crystal & space group & system & functional & result \\
\hline
In$_6$GaAs$_2$Sb$_5$ & R3m, rhombohedral & - & GAM & calculated gap between the highest occupied and lowest unoccupied levels 0.000 eV \\
CsMnVCl$_6$ & P312, trigonal & (11$\bar{2}$0) slab, 6.3 Å thick & DFT-PBEsol & ionization energy 5.4 eV \\
Mg2MnI6 & P-31m & sheet, 1 layer & DFT (r2SCAN) & EA 3.4 eV \\
Ba$_5$Nb$_4$O$_{15}$ & P$\bar{3}$m1, trigonal & - & SevenNet-l3i5 (machine-learned potential) & formation energy -2.8 eV atom⁻¹ \\
NdRu4Sb12 & Im-3 & Pd-on-Ru substitution, 25% Pd-doped & PBEsol+SOC & DOS near E$_F$ (about ±0.4 eV) 0.576 states/eV per atom; total spin magnetic moment of the cell 3.777 Bohr magnetons; largest local magnetic moment (spin contribution) 3.271 Bohr magnetons; max. abs. orbital moment on a single atom 2.487 Bohr magnetons \\
AuCu$_2$ & I4/mmm, tetragonal & - & DFT (r2SCAN) & formation energy 0.0 eV atom⁻¹ \\
MoRh$_2$Al & P4/mmm, tetragonal & (110) slab, 4.0 Å thick & hybrid DFT (HSE06) & calculated electronic band gap 0.0 eV \\
Hf$_3$Zr$_2$S$_4$Se$_6$ & Cm, monoclinic & - & HSE06+D3 & average interlayer spacing 6.234 Å \\